Task: estimate the HSE06 result for Ca1 F6 In1 V1 (#149).
Answer: net magnetization 0.22 μB per atom

Task: estimate the r²SCAN result for thortveitite-type magnesium diarsenate (+1% uniaxial strain parallel to [010]).
Answer: longest center-to-vertex distance in the O coordination polyhedron 1.714 Å and mean transverse strain ε$_{trans}$ -0.318 %